Calculated properties

Compound	System	Functional	Remark	Result
NH2- and NH-covered beta-phase Si3N4(0001) (6.0 and 6.0 per nm², respectively)	surface N atom (bonded to 2 H and Si, and to Cl of the adsorbate; level with the adsorbate-free surface's top heavy atom) beside intact adsorbed ClF3, at a coverage of 0.67/nm²	HSE06 ΔSCF on r2SCAN+rVV10 geometries	its lab check passed, but had no case like this; at best metastable, as a reacted form is lower	core-level N 1s binding energy (from the vacuum level of the adsorbate-free surface, calibrated to one measured line) 403.54 eV; core-level N 1s binding-energy shift (relative to the substrate's own line) 3.10 eV
hydrogen-passivated Si(100)-2×1 surface with a single H on every dimer atom	O atom (bonded to 2 Si of the surface; accepting an H bond from O) of reacted H2O2 (split into O (on Si) and H2O (with no bond to the surface)), at a coverage of 0.85/nm²	PBEsol ΔSCF on r2SCAN+rVV10 geometries	not checked against measurements; other products may be lower	core-level O 1s binding-energy shift (relative to O bonded to H and O in gaseous H2O2) -4.74 eV
gaseous Co(O)H⁻	quartet, anion of: hydridooxocobalt	ωB97X-D3(BJ)	-	Hirshfeld charge on the Co atom -0.11 e; Hirshfeld charge on the O atom -0.63 e; Hirshfeld charge on the H atom -0.26 e; Hirshfeld spin population on the Co atom 2.50; Hirshfeld spin population on the O atom 0.49; Hirshfeld spin population on the H atom 0.00
isolated neutral Mn–Ag diatomic system	lowest electronic state found, unrestricted calculation	scalar-relativistic Hartree-Fock	unlike r2SCAN's	net number of unpaired spins (0.5 Å apart) 4; net number of unpaired spins (1.2 Å apart) 4; net number of unpaired spins (1.4 Å apart) 6
titanium substituting for aluminum at the metastable Σ5 (310)[001] symmetric tilt GB in θ-CuAl2	1 solute atom per 0.91 nm²	RPBE	not checked against measurements	segregation energy from a substitutional site in bulk CuAl2 (negative if bound) (most stable site) -0.73 eV
intermediate in the aqueous cleavage of the Ti-O bond of TiF3-OTi(OH)3 (a cluster model of TiO2) by HF with H3O⁺	3 further explicit waters, etchant at 1 mol/L, its parts already together, a path on which the metal first binds the new group; at this point: with the bond whole and a new group other than water on the metal	B3LYP-D4/C-PCM	-	Ti-O distance (bond to the leaving group) 1.942 Å
4H-SiC	interstitial Ni atom, 4H polytype, charge +1, spin 1/2, about Cs symmetry, nucleus: Si with 4 C at 1.85 to 1.89 Å, 3.79 Å from the atom with the most spin, mean of 2 alike	HSE06	-	net spin on the atom (in its Voronoi cell) 0.009 electrons; net s spin on the atom (in its PAW sphere) 0.002 electrons; net p spin on the atom (in its PAW sphere) 0.006 electrons; net d spin on the atom (in its PAW sphere) 0.002 electrons
InGaZnO4 (amorphous, bare surface)	C atom (bonded to H and 2 C; one of 3 alike) of intact adsorbed pyridine, at a coverage of 0.86/nm²	r2SCAN ΔSCF on r2SCAN+rVV10 geometries	its lab check passed, but had no case like this; one small patch, and a learned potential made the glass	core-level C 1s binding energy (from the vacuum level of the adsorbate-free surface, calibrated to one measured line) 291.45 eV